Simulation summary

When the (10-11) surface of V3Ru2Ga2 in R-3m (7.2 Å film) is calculated with r2SCAN meta-GGA, the surface energy γ is 2.89 J/m2.
We ran DFT (PBEsol) on the (101) surface plane of tetragonal Ca2 Cu4 Mg1 in I4/mcm (12.0 Å thin film) and found that its surface energy γ is 0.95 J/m2.
When the (101) surface of SnGeSe4 in P-42c (10.1 Å film) is calculated with PET-OMAD-S (machine-learned potential), the surface energy γ is 0.18 J/m2.
We ran r2SCAN meta-GGA on the (110) surface of Y2PdAg in P4/mmm (9.9 Å film) and found that its surface energy γ is 1.04 J/m2.